Li3LuS3 (R-3, rhombohedral)
functional: r2SCAN shifted to the HSE06 gap
onset of direct absorption at 1 per μm: 4.54 eV
calculated onset above band gap: 0.40 eV
onset of direct absorption at 10 per μm: 4.83 eV
direct absorption at 589 nm: 0.00 per μm
efficiency of an ideal solar cell 0.5 μm thick by direct absorption: 0.0 %

C10H10Cl2N2S2Zn (C2/c, monoclinic)
functional: r2SCAN+rVV10 shifted to the HSE06 gap
onset of direct absorption at 1 per μm: 3.33 eV
calculated onset above band gap: 0.03 eV
onset of direct absorption at 10 per μm: 3.34 eV
direct absorption at 589 nm: 0.00 per μm
efficiency of an ideal solar cell 0.5 μm thick by direct absorption: 2.1 %

RbKNpBr6 (P-31c, trigonal)
functional: r2SCAN+rVV10 shifted to the HSE06 gap
onset of direct absorption at 1 per μm: 3.18 eV
calculated onset above band gap: 0.10 eV
onset of direct absorption at 10 per μm: 3.79 eV
direct absorption at 589 nm: 0.00 per μm
efficiency of an ideal solar cell 0.5 μm thick by direct absorption: 1.3 %

K5LiGe2O7 (P21/c, monoclinic)
functional: r2SCAN shifted to the HSE06 gap
onset of direct absorption at 1 per μm: 5.35 eV
calculated onset above band gap: 0.33 eV
onset of direct absorption at 10 per μm: 6.01 eV
direct absorption at 589 nm: 0.00 per μm
efficiency of an ideal solar cell 0.5 μm thick by direct absorption: 0.0 %

Pa2PuO7 (R-3m, rhombohedral)
functional: r2SCAN shifted to the HSE06 gap
onset of direct absorption at 1 per μm: 3.39 eV
calculated onset above band gap: 0.48 eV
onset of direct absorption at 10 per μm: 4.72 eV
direct absorption at 589 nm: 0.00 per μm
efficiency of an ideal solar cell 0.5 μm thick by direct absorption: 1.4 %

SnBrCl (Pnma, orthorhombic)
functional: r2SCAN+rVV10 shifted to the HSE06 gap
onset of direct absorption at 1 per μm: 3.43 eV
calculated onset above band gap: 0.03 eV
onset of direct absorption at 10 per μm: 3.95 eV
direct absorption at 589 nm: 0.00 per μm
efficiency of an ideal solar cell 0.5 μm thick by direct absorption: 1.5 %

RbGaH3 (Imm2, orthorhombic)
functional: r2SCAN shifted to the HSE06 gap
onset of direct absorption at 1 per μm: 4.36 eV
calculated onset above band gap: 0.32 eV
onset of direct absorption at 10 per μm: 4.42 eV
direct absorption at 589 nm: 0.00 per μm
efficiency of an ideal solar cell 0.5 μm thick by direct absorption: 0.0 %

CaCuP2O7 (P-1, triclinic)
functional: r2SCAN shifted to the HSE06 gap
onset of direct absorption at 1 per μm: 4.27 eV
calculated onset above band gap: 0.01 eV
onset of direct absorption at 10 per μm: 4.38 eV
direct absorption at 589 nm: 0.00 per μm
efficiency of an ideal solar cell 0.5 μm thick by direct absorption: 0.0 %

BaNp2F8 (C2/m, monoclinic)
functional: r2SCAN shifted to the HSE06 gap
onset of direct absorption at 1 per μm: 3.92 eV
calculated onset above band gap: 0.09 eV
onset of direct absorption at 10 per μm: 5.45 eV
direct absorption at 589 nm: 0.00 per μm
efficiency of an ideal solar cell 0.5 μm thick by direct absorption: 0.1 %

Ca2HoSbO6 (R3, rhombohedral)
functional: r2SCAN shifted to the HSE06 gap
remark: 4f levels left out
onset of direct absorption at 1 per μm: 5.85 eV
calculated onset above band gap: 0.28 eV
onset of direct absorption at 10 per μm: 6.25 eV
direct absorption at 589 nm: 0.00 per μm
efficiency of an ideal solar cell 0.5 μm thick by direct absorption: 0.0 %

C3H10ClN3S (P-1, triclinic)
functional: r2SCAN+rVV10 shifted to the HSE06 gap
onset of direct absorption at 1 per μm: 5.96 eV
calculated onset above band gap: 0.08 eV
onset of direct absorption at 10 per μm: 6.05 eV
direct absorption at 589 nm: 0.00 per μm
efficiency of an ideal solar cell 0.5 μm thick by direct absorption: 0.0 %

Na5VCl8 (Cmmm, orthorhombic)
functional: r2SCAN+U+rVV10 shifted to the HSE06 gap
onset of direct absorption at 1 per μm: 4.03 eV
calculated onset above band gap: 0.99 eV
onset of direct absorption at 10 per μm: 4.11 eV
direct absorption at 589 nm: 0.00 per μm
efficiency of an ideal solar cell 0.5 μm thick by direct absorption: 0.1 %

RbTa3O6(SeO3)2 (P-3m1, trigonal)
functional: r2SCAN shifted to the HSE06 gap
onset of direct absorption at 1 per μm: 4.61 eV
calculated onset above band gap: 0.43 eV
onset of direct absorption at 10 per μm: 4.85 eV
direct absorption at 589 nm: 0.00 per μm
efficiency of an ideal solar cell 0.5 μm thick by direct absorption: 0.0 %

MgBr2·9H2O (C2/c, monoclinic)
functional: r2SCAN+rVV10 shifted to the HSE06 gap
onset of direct absorption at 1 per μm: 5.94 eV
calculated onset above band gap: 0.11 eV
onset of direct absorption at 10 per μm: 6.66 eV
direct absorption at 589 nm: 0.00 per μm
efficiency of an ideal solar cell 0.5 μm thick by direct absorption: 0.0 %

RbNa2ScBr6 (R3, rhombohedral)
functional: r2SCAN+rVV10 shifted to the HSE06 gap
onset of direct absorption at 1 per μm: 4.80 eV
calculated onset above band gap: 0.01 eV
onset of direct absorption at 10 per μm: 4.82 eV
direct absorption at 589 nm: 0.00 per μm
efficiency of an ideal solar cell 0.5 μm thick by direct absorption: 0.0 %

C6H14F4N2O2Zr (P-1, triclinic)
functional: r2SCAN+rVV10 shifted to the HSE06 gap
onset of direct absorption at 1 per μm: 6.17 eV
calculated onset above band gap: 0.05 eV
onset of direct absorption at 10 per μm: 6.23 eV
direct absorption at 589 nm: 0.00 per μm
efficiency of an ideal solar cell 0.5 μm thick by direct absorption: 0.0 %

Tb2Au5F21 (P-1)
functional: r2SCAN shifted to the HSE06 gap
remark: 4f levels left out
onset of direct absorption at 1 per μm: 4.21 eV
calculated onset above band gap: 0.16 eV
onset of direct absorption at 10 per μm: 6.10 eV
direct absorption at 589 nm: 0.00 per μm
efficiency of an ideal solar cell 0.5 μm thick by direct absorption: 0.0 %

Zn4Ta2O9 (Pbcn, orthorhombic)
functional: r2SCAN shifted to the HSE06 gap
onset of direct absorption at 1 per μm: 5.65 eV
calculated onset above band gap: 0.61 eV
onset of direct absorption at 10 per μm: 5.89 eV
direct absorption at 589 nm: 0.00 per μm
efficiency of an ideal solar cell 0.5 μm thick by direct absorption: 0.0 %

BaTmPuO6 (P-31c, trigonal)
functional: r2SCAN shifted to the HSE06 gap
remark: 4f levels left out
onset of direct absorption at 1 per μm: 3.29 eV
calculated onset above band gap: 0.09 eV
onset of direct absorption at 10 per μm: 3.65 eV
direct absorption at 589 nm: 0.00 per μm
efficiency of an ideal solar cell 0.5 μm thick by direct absorption: 2.3 %

γ-lead tetragermanate
functional: r2SCAN shifted to the HSE06 gap
onset of direct absorption at 1 per μm: 5.41 eV
calculated onset above band gap: 0.10 eV
onset of direct absorption at 10 per μm: 5.54 eV
direct absorption at 589 nm: 0.00 per μm
efficiency of an ideal solar cell 0.5 μm thick by direct absorption: 0.0 %

Ag2PbSnCl6 (R3, rhombohedral)
functional: r2SCAN+rVV10 shifted to the HSE06 gap
onset of direct absorption at 1 per μm: 4.28 eV
calculated onset above band gap: 0.02 eV
onset of direct absorption at 10 per μm: 4.48 eV
direct absorption at 589 nm: 0.00 per μm
efficiency of an ideal solar cell 0.5 μm thick by direct absorption: 0.0 %

C8H4K2O4 (potassium terephthalate) (P21/c, monoclinic)
functional: r2SCAN+rVV10 shifted to the HSE06 gap
onset of direct absorption at 1 per μm: 4.60 eV
calculated onset above band gap: 0.07 eV
onset of direct absorption at 10 per μm: 4.70 eV
direct absorption at 589 nm: 0.00 per μm
efficiency of an ideal solar cell 0.5 μm thick by direct absorption: 0.0 %

KGaCr2O8 (C2/m, monoclinic)
functional: r2SCAN shifted to the HSE06 gap
onset of direct absorption at 1 per μm: 3.88 eV
calculated onset above band gap: 0.14 eV
onset of direct absorption at 10 per μm: 4.03 eV
direct absorption at 589 nm: 0.00 per μm
efficiency of an ideal solar cell 0.5 μm thick by direct absorption: 0.1 %

PbFeCr2F8 (P-1, triclinic)
functional: r2SCAN+U shifted to the HSE06 gap
onset of direct absorption at 1 per μm: 3.37 eV
calculated onset above band gap: 0.45 eV
onset of direct absorption at 10 per μm: 5.02 eV
direct absorption at 589 nm: 0.00 per μm
efficiency of an ideal solar cell 0.5 μm thick by direct absorption: 1.6 %